Crystal  Space group  System  Theory  Remark  Result
C12H12Br4CuN2  P-1  under biaxial strain of +1.6% in the (100) plane, other dimensions fixed  rVV10  -  energy relative to the unstrained structure 1.223 meV/atom; ⟨σ∥⟩ (tension positive) 0.939 GPa
Ta5Nb3  P4/mmm  +1.5% biaxial strain in the (001) plane, other dimensions held  DFT-PBEsol  doubtful  energy relative to the unstrained structure 9.458 meV/atom
SrRuTeO6  P312  under biaxial strain of -2.25% in the (0001) plane, other dimensions fixed  MACE-MPA-0+D3(BJ) (machine-learned potential)  -  energy relative to the unstrained structure 13.19 meV/atom; ⟨σ∥⟩ (tension positive) -6.864 GPa
V2TiSi2C5  P3m1  ε_biax = +1% in the (0001) plane  mBEEF  -  energy relative to the unstrained structure 2.783 meV/atom; ⟨σ∥⟩ (tension positive) 4.218 GPa
C3H5N3O8  Cmc21  ε_biax = -1% in the (001) plane  r2SCAN+D3(BJ)  -  energy relative to the unstrained structure 0.237 meV/atom; ⟨σ∥⟩ (tension positive) -0.395 GPa
triclinic silver dimolybdate  -  ε_biax = -2% in the (100) plane  PET-MAD-S 1.6 (machine-learned potential)  -  energy relative to the unstrained structure 2.704 meV/atom; ⟨σ∥⟩ (tension positive) -1.639 GPa
Mn2CoAl3  P4/mmm  ε_biax = +3% in the (001) plane  DFT (LDA)  -  energy relative to the unstrained structure 14.38 meV/atom; ⟨σ∥⟩ (tension positive) 5.665 GPa
YRuIr  Imma  ε_biax = -2.4% in the (001) plane  DFT-PBEsol  -  energy relative to the unstrained structure 15.14 meV/atom; ⟨σ∥⟩ (tension positive) -5.851 GPa
orthorhombic tridymite (silica)  C2221  ε_biax = +0.8% in the (010) plane  TM  -  energy relative to the unstrained structure -0.045 meV/atom; ⟨σ∥⟩ (tension positive) 0.293 GPa
InAl3Sb3As  P3m1  +2% biaxial strain in the (11-20) plane, other dimensions held  MS-B86bl  -  energy relative to the unstrained structure 8.638 meV/atom; ⟨σ∥⟩ (tension positive) 2.294 GPa
Zn4HgSeTe4  P1  ε_biax = +1.6% in the (001) plane  Stillinger-Weber (force field)  -  energy relative to the unstrained structure 3.588 meV/atom; ⟨σ∥⟩ (tension positive) 1.266 GPa
Ga4AlInN6  R3  -1% biaxial strain in the (11-20) plane  DFT-r2SCAN  -  energy relative to the unstrained structure 2.915 meV/atom; ⟨σ∥⟩ (tension positive) -3.779 GPa